Calculated properties

r²SCAN predicts that K3In(AsO4)2 [C2/m] has a closest As–O contact distance of 1.67 Å, a closest In–O contact distance of 2.16 Å and a closest K–O contact distance of 2.64 Å.
r²SCAN predicts that sodium palladium gallium oxide (NaPdGaO₄) [Imma] has a hole effective mass along b of 1.9 m₀, a hole effective mass along c of 4.2 m₀ and a hole effective mass along the a axis of 5.0 m₀.
r²SCAN+rVV10 predicts that cesium magnesium plutonium selenide (CsMgPuSe₃) [Cmcm] has a Bader partial charge averaged over Cs sites of 0.81 e, a Bader partial charge averaged over Mg sites of 1.63 e, a Bader partial charge averaged over Pu sites of 1.73 e and a Bader partial charge averaged over Se sites of -1.39 e.
r²SCAN+U predicts that barium chromium tungsten oxide (Ba₂CrWO₆) [I4/mmm] has an energy above the convex hull of 55 meV atom⁻¹ and a mass density of 7.29 g/cm³.
r²SCAN predicts that KCaCO₃F [P6̄m2] has an average electron effective mass of 0.62 m₀.
r²SCAN+rVV10 predicts that C₇H₇BO₃ [C2/c] has a closest H–O contact distance of 0.98 Å, a closest C–H contact distance of 1.08 Å, a closest C–O contact distance of 1.23 Å, a closest B–O contact distance of 1.36 Å and a C–C nearest-neighbor distance of 1.38 Å.
r²SCAN predicts that the Ti-V-Fe compound Ti₃VFe₂ [P4/mmm] has a Bader partial charge averaged over Ti sites of 1.14 e, a Bader partial charge averaged over V sites of -0.54 e and a Bader partial charge averaged over Fe sites of -1.44 e.
r²SCAN predicts that the Rh-Ir compound Rh₅Ir [Amm2] has a real dielectric function ε_1(633 nm) of -25 and an imaginary part of the dielectric constant at a wavelength of 633 nm of 42.
r²SCAN predicts that Zr4NbC5 [I4/mmm] has a bare conduction-electron plasma energy E_p of 4.35 eV, a lowest principal unscreened plasma frequency of 4.26 eV, a lowest bulk plasmon energy of 16.41 eV, a solar absorptivity of the opaque material of 53 %, a luminous transmittance of a 10 nm thick film of 30 % and a width of the energy range where the principal components of Re ε differ in sign of 0.00 eV.
r²SCAN predicts that the Pd-Cu-Ag compound PdCu₂Ag [Cmmm] has an imaginary part of the interband dielectric function at 3 eV of 8.4 and an imaginary part of the interband dielectric function at 5 eV of 4.6.
r²SCAN predicts that ZrTiCS [P63mc] has an imaginary part of the interband dielectric function at 0.5 eV of 52, an imaginary part of the interband dielectric function at 0.75 eV of 47, an imaginary part of the interband dielectric function at 1 eV of 35, an imaginary part of the interband dielectric function at 1.25 eV of 28, an imaginary part of the interband dielectric function at 1.5 eV of 17 and an imaginary part of the interband dielectric function at 2 eV of 11.
r²SCAN+rVV10 predicts that C₃₈H₈F₂₀Mo₂N₂O₈ [P1̄] has an E_f of -0.69 eV atom⁻¹.
r²SCAN predicts that lanthanum magnesium silicide (LaMg₆Si₂) [P4/mmm] has a N(E_F) of 0.27 per eV per atom.
r²SCAN+rVV10 shifted to the HSE06 gap gives C₃H₈N₂S₂ [P2₁/c] a photon energy at which the direct absorption coefficient reaches 1 μm⁻¹ of 4.17 eV, a calculated absorption threshold measured from the band-gap energy of 0.34 eV, a photon energy at which the direct absorption coefficient reaches 10 μm⁻¹ of 4.38 eV, an α_dir(589 nm) of 0.00 per μm and an ideal solar cell efficiency for a 0.5 μm thick absorber with direct absorption only of 0.0 %.
r²SCAN gives the La-Pd-Au compound La₆PdAu [I4/mmm] a n(La 5d) per atom summed over filled states of 2.3, a DOS-weighted average of E − E_F over occupied La 5d states of -1.13 eV, a n(La 4f) per atom summed over filled states of 0.1, a DOS-weighted average of E − E_F over occupied La 4f states of -0.93 eV, a n(Pd 4d) per atom summed over filled states of 9.2 and a DOS-weighted average of E − E_F over occupied Pd 4d states of -3.08 eV.
r²SCAN+rVV10 gives LiSnSbCl6 [P312] a volume of 26.1 Å³ per atom.